DFT results

Compound  Space group  Method  Bulk modulus B0 [GPa]  measured
Li1 Mo1 O2  R-3m  r2SCAN+U  101  -
Al3 Li1 Mg1 O12 Si2 Ti1  P2_1  r²SCAN  76  -
Ag1 Ca3 Pd12  Im-3m  r²SCAN  119  -
Ni2 Sn1 Zr2  P4_2/mnm  r²SCAN  145  -
Cu2 Ge1 Hg1 S2 Te2  Fmm2  r²SCAN  58  -
Bi4 Pb3 Pd3  Cmcm  r2SCAN+rVV10  72  -
Al5 Bi1 Si2 Te4  C2/m  r2SCAN+D4  28  -
TlBiO3  R-3  r2SCAN+rVV10  43  -
Bi3 O16 Sn1 Ta3 W1  C2  r²SCAN  101  -
Al3 Ge4 Hf6 Si3 Te2  I-4m2  r2SCAN+rVV10  104  -
LiCuZn4  Amm2  PBEsol  90  -
O5 Ta4  Cmmm  r²SCAN  249  -
Z-phase CrNbN  -  r²SCAN  228  -
In1 Ni4 Zr1  F-43m  r²SCAN  180  -
Al8 Li1 O18 Rb1 V2  P-3m1  r²SCAN  65  -
O4 S1 Sr1  P2_1/c  r²SCAN  67  O4 S1 Sr1 (Pnma): bulk modulus 82 GPa
Ce3 La6 N10  R-3m  r²SCAN  129  -
Cs2 F4 Sr1  I4/mmm  r2SCAN+rVV10  37  -
Al2 Fe4 H1 Ta1 Ti1  Pmmm  r²SCAN  220  -
pyrochlore Bi2Zr2O7  -  r²SCAN  166  -
double perovskite Ca2GaNbO6  -  r²SCAN  182  -
Be1 Bi7 Pd16  P-1  PBEsol  127  -
Ba2 Ga1 P1 Pd1 Si1  Pmm2  r2SCAN+rVV10  63  -
Al4 Mo2 O9  P-3c1  r²SCAN  240  -
Mn2Pd7I  I4/mmm  r²SCAN  49  -
BaLaPt2Si6  P4mm  r²SCAN  109  -
Co5 Si1 Zr3  P-3m1  PBEsol  203  -
Ca2Ir3Ga  R-3m  r²SCAN  149  -
Al5 Cu5 Ge1 O12  P2/m  r2SCAN+U+rVV10  169  -
NiCuAs2  P-3m1  r²SCAN  123  -
F2 Ir1 La4 P2  R-3m  r²SCAN  79  -
As2 Zr1  I4/mcm  r²SCAN  116  -